compound; symmetry; case; method; remark; result
Sc5SeS5 (1 0 0); C2/m, #12; 16.4 Å film; hybrid DFT (HSE06); -; near-Fermi-level density of states (DOS, window half-width ≈ 0.2 eV) 0.273 states/eV per atom
BaRh2In (11-20); R-3m, #166; 9.2 Å film; r2SCAN+SOC; -; near-Fermi-level density of states (DOS, window half-width ≈ 0.2 eV) 0.599 states/eV per atom
ScAuAg; -; (100)-cut slab, about 9 Å thick, with Pd for the outermost Ag; mTASK; -; near-Fermi-level density of states (DOS, window half-width ≈ 0.2 eV) 0.610 states/eV per atom
MnPt2Sn4; R-3m, #166; -; hybrid DFT (HSE06); -; "near-Fermi-level density of states (DOS, window half-width ≈ 0.2 eV) 0.262 states/eV per atom; electron spin polarization in an energy window around E_F 10.41 %; max. atomic spin moment m_s 4.310 μB"
HfCoSi3; Cmmm, #65; -; BEEF-vdW; -; near-Fermi-level density of states (DOS, window half-width ≈ 0.2 eV) 0.275 states/eV per atom
PtAuAg2 (11-20); R-3m, #166; 7.0 Å film; optB88-vdW; doubtful; near-Fermi-level density of states (DOS, window half-width ≈ 0.2 eV) 0.368 states/eV per atom
LaZr2Ga2 (1 0 0); I4/mmm, #139; 6.4 Å film; DFT (PBEsol); -; near-Fermi-level density of states (DOS, window half-width ≈ 0.2 eV) 1.280 states/eV per atom
ZrV2 (10-10); P63/mmc, #194; 13.4 Å film; BEEF-vdW; -; near-Fermi-level density of states (DOS, window half-width ≈ 0.2 eV) 1.594 states/eV per atom
CrIrAl2; Fm-3m; -; hybrid DFT (HSE06); -; "near-Fermi-level density of states (DOS, window half-width ≈ 0.2 eV) 0.243 states/eV per atom; electron spin polarization in an energy window around E_F 65.21 %; max. atomic spin moment m_s 3.412 μB"
BaMg2AuSi; I4mm; (100) surface, 9.1 Å film; WC; -; near-Fermi-level density of states (DOS, window half-width ≈ 0.2 eV) 0.484 states/eV per atom
YCo2Si2 (1 0 0); I4/mmm, #139; 3.8 Å film; DFT (PBEsol); -; near-Fermi-level density of states (DOS, window half-width ≈ 0.2 eV) 0.945 states/eV per atom
ScHf2Si2 (1 0 0); P4/mbm, #127; 10.5 Å film; hybrid DFT (HSE06); -; near-Fermi-level density of states (DOS, window half-width ≈ 0.2 eV) 0.637 states/eV per atom
Ti4CP2N; P-3m1, #164; -; DFT-LDA; -; near-Fermi-level density of states (DOS, window half-width ≈ 0.2 eV) 0.468 states/eV per atom
MgHfZn2; Fm-3m; -; hybrid DFT (HSE06); -; "near-Fermi-level density of states (DOS, window half-width ≈ 0.2 eV) 0.222 states/eV per atom; ⟨v_F⟩ 7.612 10⁵ m/s"
Y2HfGa2; -; (100)-cut slab, about 14 Å thick (on the ordered crystal's own axes); HSE03; -; near-Fermi-level density of states (DOS, window half-width ≈ 0.2 eV) 0.858 states/eV per atom
Ca2YGa6; -; (10-10) film, about 13 Å thick ({11-20} on the underlying hexagonal axes), with Cd for the outermost Ca; DFT (r2SCAN); -; near-Fermi-level density of states (DOS, window half-width ≈ 0.2 eV) 0.482 states/eV per atom
Ag4ZnIn2; C2/m; (100) surface, 11.9 Å film; DFT (PBEsol); doubtful; near-Fermi-level density of states (DOS, window half-width ≈ 0.2 eV) 0.397 states/eV per atom
RhMnSe4; P2/m, #10; -; DFT-LDA; -; "near-Fermi-level density of states (DOS, window half-width ≈ 0.2 eV) 0.487 states/eV per atom; electron spin polarization in an energy window around E_F -0.09 %; max. atomic spin moment m_s 2.881 μB"
Zr2Ag3 (1 1 0); I4/mmm, #139; 9.5 Å film; hybrid DFT (HSE06); -; near-Fermi-level density of states (DOS, window half-width ≈ 0.2 eV) 0.563 states/eV per atom
Ti3Mo2 (0001); R-3m, #166; 13.7 Å film; DFT (PBEsol); -; near-Fermi-level density of states (DOS, window half-width ≈ 0.2 eV) 1.280 states/eV per atom
Ni4ZnO5 (1 0 0); C2/m, #12; 4.3 Å film; DFT (r2SCAN); "not the ground state; doubtful: the cells may be in different spin or electronic states, so their differences needn't come from the stated change"; near-Fermi-level density of states (DOS, window half-width ≈ 0.2 eV) 0.332 states/eV per atom
Hf4O; Fdd2; (010) surface, 13.9 Å film; SOGGA; -; near-Fermi-level density of states (DOS, window half-width ≈ 0.2 eV) 0.848 states/eV per atom
Co3CuAl4 (1 1 0); P4/mmm, #123; 10.0 Å film; hybrid DFT (HSE06); -; near-Fermi-level density of states (DOS, window half-width ≈ 0.2 eV) 0.265 states/eV per atom
TiRuCoAl; F-43m; -; DFT-LDA; doubtful; near-Fermi-level density of states (DOS, window half-width ≈ 0.2 eV) 0.097 states/eV per atom
HfNbCSn (11-20); P-3m1, #164; 6.5 Å film; hybrid DFT (HSE06); -; near-Fermi-level density of states (DOS, window half-width ≈ 0.2 eV) 0.471 states/eV per atom
PtPdIn; C2/m, #12; -; DFT (PBEsol); -; "near-Fermi-level density of states (DOS, window half-width ≈ 0.2 eV) 0.329 states/eV per atom; arithmetic mean of the Voigt and Reuss shear moduli 57.09 GPa; Young's modulus (Voigt–Reuss–Hill average) 154.8 GPa; Poisson's ratio from the Hill-averaged bulk and shear moduli 0.356; v_L (polycrystal) 4.243 km s⁻¹; polycrystalline shear wave velocity 2.009 km s⁻¹"
TaPd (1 0 0); P4/nmm, #129; 6.6 Å film; DFT (r2SCAN); -; near-Fermi-level density of states (DOS, window half-width ≈ 0.2 eV) 1.148 states/eV per atom
Ba3Sr2Ca (1 0 0); Cmmm, #65; 6.6 Å film; optB88-vdW; doubtful; near-Fermi-level density of states (DOS, window half-width ≈ 0.2 eV) 1.283 states/eV per atom
Hf4PdCu; P4/mmm; (110) surface, 9.0 Å film; DFT (r2SCAN); -; near-Fermi-level density of states (DOS, window half-width ≈ 0.2 eV) 0.840 states/eV per atom
Cu5GaAl2; I4/mmm, #139; -; hybrid DFT (HSE06); -; near-Fermi-level density of states (DOS, window half-width ≈ 0.2 eV) 0.173 states/eV per atom
PdTl2; I4/mcm; (101) surface, 4.4 Å film; DFT (r2SCAN); -; near-Fermi-level density of states (DOS, window half-width ≈ 0.2 eV) 0.408 states/eV per atom
Pd4Cu3Ga2 (10-10); P-3m1, #164; 7.2 Å film; DFT (r2SCAN); -; near-Fermi-level density of states (DOS, window half-width ≈ 0.2 eV) 0.349 states/eV per atom